Simulation summary

Cm(CO$_3$)$_2$ (Cc, No. 9) | r²SCAN | sizes of spin moments (with spin-orbit coupling, Cm) 6.14 μB | net spin moment (with spin-orbit coupling) 5.83 μB per formula unit
MnSn$_2$Cl$_6$ (P4$_2$/mnm, No. 136) | r2SCAN+U+rVV10 | sizes of spin moments (with spin-orbit coupling, Mn) 4.49 μB
HfCoIrZn (F-43m) | r²SCAN | sizes of spin moments (with spin-orbit coupling, Co) 1.25 μB
double perovskite Ba$_2$CaReO$_6$ (Fm-3m, No. 225) | r²SCAN | sizes of spin moments (with spin-orbit coupling, Re) 0.43 μB | net spin moment (with spin-orbit coupling) 0.96 μB per formula unit
Nb$_2$Co$_3$Pt$_2$ (C2/m, No. 12) | r²SCAN | sizes of spin moments (with spin-orbit coupling, Nb) 0.23 μB | net spin moment (with spin-orbit coupling) 2.74 μB per formula unit
CeAm$_2$O$_6$ (P-3m1, No. 164) | r²SCAN | sizes of spin moments (with spin-orbit coupling, Am) 4.62 μB | net spin moment (with spin-orbit coupling) 9.67 μB per formula unit
CoPuO$_4$ (Cmmm, No. 65) | r2SCAN+U | sizes of spin moments (with spin-orbit coupling, Co) 2.53 μB | sizes of spin moments (with spin-orbit coupling, Pu) 1.90 μB
YScTe$_2$ (Imm2, No. 44) | r2SCAN+rVV10 | sizes of spin moments (with spin-orbit coupling, Y) 0.31 μB | sizes of spin moments (with spin-orbit coupling, Sc) 0.55 μB | net spin moment (with spin-orbit coupling) 1.77 μB per formula unit
Cs$_2$TaAt$_6$ (I4/mmm, No. 139) | r2SCAN+rVV10 | sizes of spin moments (with spin-orbit coupling, Ta) 0.69 μB
Ti6Pd5Sn (Cmmm) | r²SCAN | sizes of spin moments (with spin-orbit coupling, Ti) 0.71 μB
Np$_3$Te$_4$ (I-43d, No. 220) | r2SCAN+rVV10 | sizes of spin moments (with spin-orbit coupling, Np) 3.86 μB | net spin moment (with spin-orbit coupling) 12.61 μB per formula unit
TlVCl$_4$ (I4$_1$/amd, No. 141) | r2SCAN+U+rVV10 | sizes of spin moments (with spin-orbit coupling, V) 1.66 μB
Cs$_2$TlCu$_2$Cl$_6$ (C2/m, No. 12) | r2SCAN+rVV10 | sizes of spin moments (with spin-orbit coupling, Cu) 0.32 μB | net spin moment (with spin-orbit coupling) 1.00 μB per formula unit
K$_2$PbUSe$_4$ (P2/m, No. 10) | r2SCAN+rVV10 | sizes of spin moments (with spin-orbit coupling, U) 1.89 μB
ScAmSe$_3$ (Cmcm, No. 63) | r²SCAN | sizes of spin moments (with spin-orbit coupling, Am) 5.85 μB | net spin moment (with spin-orbit coupling) 5.87 μB per formula unit
K2PuI4Br2 (C2/m) | r2SCAN+U | sizes of spin moments (with spin-orbit coupling, Pu) 3.97 μB
Pu$_2$BrCl$_4$ (R-3m, No. 166) | r2SCAN+U | sizes of spin moments (with spin-orbit coupling, Pu) 5.04 μB | net spin moment (with spin-orbit coupling) 10.71 μB per formula unit
CsGaPu$_2$Cl$_8$ (P2/m, No. 10) | r2SCAN+rVV10 | sizes of spin moments (with spin-orbit coupling, Pu) 4.62 μB | net spin moment (with spin-orbit coupling) 9.70 μB per formula unit
Hf$_3$Zr$_3$MnTe$_2$ (P-62m, No. 189) | r²SCAN | sizes of spin moments (with spin-orbit coupling, Mn) 2.57 μB | net spin moment (with spin-orbit coupling) 2.57 μB per formula unit
Na2Tl3OsO6 (C2/m) | r²SCAN | sizes of spin moments (with spin-orbit coupling, Os) 0.43 μB | net spin moment (with spin-orbit coupling) 0.93 μB per formula unit
CrRh$_2$Ir (Amm2, No. 38) | r²SCAN | sizes of spin moments (with spin-orbit coupling, Cr) 2.40 μB
Ba$_2$GdAlTe$_5$ (P-1, No. 2) | r2SCAN+rVV10 | sizes of spin moments (with spin-orbit coupling, Gd) 7.00 μB
Ba$_2$BiTcO$_6$ (I4/m, No. 87) | r²SCAN | sizes of spin moments (with spin-orbit coupling, Tc) 1.09 μB
KSr$_2$NpO$_5$ (Immm, No. 71) | r²SCAN | sizes of spin moments (with spin-orbit coupling, Np) 1.66 μB